DFT results

Calculations on the reaction HF(g) → F(surface) + 1/2 H2(g) on F-adsorbed Si(111) (θ = 11.7 F/nm², clean starting surface: 2×2 with adatoms and rest atoms) (A = 1.53 nm² per surface cell) with r²SCAN+rVV10 (remark: this method missed its lab check on metals; a rebuilt layer, which a real surface needn't reach) yield a mean ΔE_rxn from zero up to this coverage of -1.88 eV. Calculations on the reaction HBr(g) → HBr(surface, split or whole) on initially bare β-Si3N4(10-10), after adsorbing 6.8 HBr per nm² (1.32 nm² cell) with rev-vdW-DF2//r²SCAN+rVV10 (remark: not checked against measurements; a rebuilt layer, which a real surface needn't reach) yield a mean ΔE_rxn from zero up to this coverage of -2.47 eV and an average ΔE of reaction over the coverage range from 4.5 per nm² to the present coverage of -0.56 eV. Calculations on the reaction 1/2 H2(g) → H(surface) on initially bare GaAs(110), after adsorbing 5.9 H per nm² (1.35 nm² cell) with HSE06//r²SCAN+rVV10 (remark: r2SCAN+rVV10 missed its lab check on metals) yield a mean ΔE_rxn from zero up to this coverage of -0.12 eV and an average ΔE of reaction over the coverage range from 4.4 per nm² to the present coverage of -0.10 eV. Calculations on the reaction 1/2 F2(g) → F(surface) on initially bare cubic TaN(100), after adsorbing 5.2 F per nm² (0.77 nm² cell) with rev-vdW-DF2//r²SCAN+rVV10 (remark: not checked against measurements; r2SCAN+rVV10's magnetism here may be an artefact; the starting surface has a lower form) yield a mean ΔE_rxn from zero up to this coverage of -4.53 eV and an average ΔE of reaction over the coverage range from 2.6 per nm² to the present coverage of -4.48 eV. Calculations on the reaction 2 N(surface) + 3 H2O(g) → 3 O(surface) + 2 NH3(g) on initially bare GaN(10-10), after replacing 2 N by 3 O at 6.1 places per nm² (A = 0.99 nm² per surface cell) with r²SCAN+rVV10 (remark: not checked against measurements) yield a mean ΔE_rxn from zero up to this coverage of -2.94 eV and an average ΔE of reaction over the coverage range from 4.1 per nm² to the present coverage of -2.79 eV. With HSE06//r²SCAN+rVV10, we obtain for the reaction H(surface) + HCl(g) → Cl(surface) + H2(g) on Ge(111):H (one H per top Ge atom) after 0.8 nm⁻² of the H is displaced by Cl (A = 1.25 nm² per surface cell) (remark: r2SCAN+rVV10 missed its lab check on metals) a mean ΔE_rxn from zero up to this coverage of -0.55 eV. Calculations on the reaction NH3(g) → N(surface) + 3/2 H2(g) on initially bare Rh(100), after adsorbing 13.9 N per nm² (1.15 nm² cell) with RPBE//r²SCAN+rVV10 (remark: r2SCAN+rVV10 missed its lab check; a rebuilt layer, which a real surface needn't reach; r2SCAN+rVV10's magnetism here may be an artefact) yield a mean ΔE_rxn from zero up to this coverage of 1.40 eV. With rev-vdW-DF2//r²SCAN+rVV10, we obtain for the reaction HI(g) → I(surface) + 1/2 H2(g) on I/W(110) with 3.5 I atoms nm⁻² adsorbed on the originally clean surface (A = 0.85 nm² per surface cell) (remark: r2SCAN+rVV10 missed its lab check) a mean ΔE_rxn from zero up to this coverage of -2.47 eV. With HSE06//r²SCAN+rVV10, we obtain for the reaction O(surface) + H2S(g) → S(surface) + H2O(g) on initially bare tetragonal SrTiO3(001), SrO-ended, after replacing 0.8 O per nm² by S (A = 1.21 nm² per surface cell) (remark: not checked against measurements) a mean ΔE_rxn from zero up to this coverage of -1.47 eV. With HSE06//r²SCAN+rVV10, we obtain for the reaction OH(surface) + 1/2 Br2(g) → Br(surface) + 1/2 O2(g) + 1/2 H2(g) on AlN(101̄0) with 6.5 × 10¹⁴ OH cm⁻² replaced by Br, starting from one OH per top Al and one H per top N (A = 0.93 nm² per surface cell) (remark: not checked against measurements; the starting surface has a lower form) a mean ΔE_rxn from zero up to this coverage of 2.25 eV. With rev-vdW-DF2//r²SCAN+rVV10, we obtain for the reaction HF(g) → F(surface) + 1/2 H2(g) on F/Ir(100) with 20.4 F atoms nm⁻² adsorbed on the originally clean surface (A = 1.18 nm² per surface cell) (remark: r2SCAN+rVV10 missed its lab check; a rebuilt layer, which a real surface needn't reach) a mean ΔE_rxn from zero up to this coverage of 0.51 eV. With rev-vdW-DF2//r²SCAN+rVV10, we obtain for the reaction F(g) → F(surface) on F/Au(100) with 8.9 F atoms nm⁻² adsorbed on the originally clean surface (A = 1.34 nm² per surface cell) (remark: r2SCAN+rVV10 missed its lab check; a rebuilt layer, which a real surface needn't reach) a mean ΔE_rxn from zero up to this coverage of -2.94 eV. Calculations on the reaction OH(surface) + HBr(g) → Br(surface) + H2O(g) on m-HfO₂(001) with 7.6 bridging OH nm⁻², after Br substitution of 1.9 OH nm⁻² (A = 1.05 nm² per surface cell) with HSE06//r²SCAN+rVV10 (remark: not checked against measurements) yield a mean ΔE_rxn from zero up to this coverage of -0.11 eV and an average ΔE of reaction over the coverage range from 0.9 per nm² to the present coverage of -0.16 eV. Calculations on the reaction Br(g) → Br(surface) on Br/Mo(100) with 15.2 Br atoms nm⁻² adsorbed on the originally clean surface (A = 0.79 nm² per surface cell) with rev-vdW-DF2//r²SCAN+rVV10 (remark: r2SCAN+rVV10 missed its lab check; a rebuilt layer, which a real surface needn't reach; r2SCAN+rVV10's magnetism here may be an artefact) yield a mean ΔE_rxn from zero up to this coverage of -3.01 eV. With RPBE//r²SCAN+rVV10, we obtain for the reaction O(surface) + 1/2 S2(g) → S(surface) + 1/2 O2(g) on initially bare α-quartz SiO2(0001), closed by siloxane bridges, after replacing 1.4 O per nm² by S (1.44 nm² cell) (remark: not checked against measurements) a mean ΔE_rxn from zero up to this coverage of 3.22 eV. With HSE06//r²SCAN+rVV10, we obtain for the reaction O(surface) + F2(g) → 2 F(surface) + 1/2 O2(g) on fluorinated anatase TiO₂(001) (F_term = 4.7 nm⁻²) after exchanging 3.1 O nm⁻² for 2 F each (A = 1.28 nm² per surface cell) (remark: not checked against measurements; a rebuilt layer, which a real surface needn't reach) a mean ΔE_rxn from zero up to this coverage of -4.34 eV. With RPBE//r²SCAN+rVV10, we obtain for the reaction F(g) → F(surface) on F/Ag(111) with 27.8 F atoms nm⁻² adsorbed on the originally clean surface (A = 0.86 nm² per surface cell) (remark: r2SCAN+rVV10 missed its lab check; a rebuilt layer, which a real surface needn't reach) a mean ΔE_rxn from zero up to this coverage of -2.86 eV. With RPBE//r²SCAN+rVV10, we obtain for the reaction H(g) → H(surface) on 4H-SiC(0001̄) slab whose top C atoms each carry one H, after adsorbing 4.1 H per nm² (A = 0.98 nm² per surface cell) (remark: r2SCAN+rVV10 missed its lab check on metals; a rebuilt layer, which a real surface needn't reach; on the hexagonally stacked one of this polytype's two terraces) a mean ΔE_rxn from zero up to this coverage of -1.87 eV. Calculations on the reaction O(surface) + 2 HF(g) → 2 F(surface) + H2O(g) on rearranged form of fluorinated hexagonal La2O3(0001), with F, after replacing 5.0 O per nm² by 2 F each (1.20 nm² cell) with HSE06//r²SCAN+rVV10 (remark: not checked against measurements) yield a mean ΔE_rxn from zero up to this coverage of -2.21 eV and an average ΔE of reaction over the coverage range from 3.3 per nm² to the present coverage of -2.38 eV. Calculations on the reaction 1/2 S2(g) → S(surface) on initially bare Si-Co-Si-trilayer-terminated CoSi₂(111) after adsorption of 8.2 S per nm² (A = 1.10 nm² per surface cell) with rev-vdW-DF2//r²SCAN+rVV10 (remark: not checked against measurements; a rebuilt layer, which a real surface needn't reach) yield a mean ΔE_rxn from zero up to this coverage of -1.98 eV and an average ΔE of reaction over the coverage range from 3.6 per nm² to the present coverage of -2.02 eV. Calculations on the reaction H(g) → H(surface) on initially bare rutile SnO2(110), after adsorbing 1.6 H per nm² (1.29 nm² cell) with rev-vdW-DF2//r²SCAN+rVV10 (remark: not checked against measurements; electrons probably enter the slab's conduction band, so it's sensitive to the cell and method; sensitive to the slab's thickness) yield a mean ΔE_rxn from zero up to this coverage of -3.67 eV. Calculations on the reaction HBr(g) → Br(surface) + 1/2 H2(g) on Br adsorbed on clean InP(110), coverage 10.9 nm⁻² (A = 1.47 nm² per surface cell) with RPBE//r²SCAN+rVV10 (remark: r2SCAN+rVV10 missed its lab check on metals; a rebuilt layer, which a real surface needn't reach) yield a mean ΔE_rxn from zero up to this coverage of -0.52 eV. Calculations on the reaction O(surface) + H2S(g) → S(surface) + H2O(g) on initially bare rutile GeO2(110), after replacing 2.8 O per nm² by S (A = 1.07 nm² per surface cell) with HSE06//r²SCAN+rVV10 (remark: not checked against measurements; sensitive to the slab's thickness) yield a mean ΔE_rxn from zero up to this coverage of 0.11 eV and an average ΔE of reaction over the coverage range from 1.9 per nm² to the present coverage of 0.28 eV. With (RPA+rSE)@PBEsol//r²SCAN+rVV10, we obtain for the reaction O(surface) + 2 HF(g) → 2 F(surface) + H2O(g) on rearranged form of fluorinated α-Al2O3(1-102), with terminal F and bridging F, after replacing 1.6 O per nm² by 2 F each (A = 1.22 nm² per surface cell) (remark: not checked against measurements; a rebuilt layer, which a real surface needn't reach) a mean ΔE_rxn from zero up to this coverage of -1.98 eV.